We ran LAK on r²SCAN geometries on an O atom (bonded to 2 Ga and 1 Zn; 2.64 Å from the defect) at an O vacancy holding one H (charge +1; as H on metal; the missing O was bonded to 2 In and 1 Ga; nearest metals Ga at 1.5 Å, In at 2.2 Å, In at 2.7 Å, Ga at 3.5 Å and Ga at 3.6 Å) in a-InGaZnO4 (cooling rate 270 K/ps) (remark: such values missed their lab check; a learned potential made the glass) and found that its quadrupole coupling C_Q of ¹⁷O is 5.22 MHz.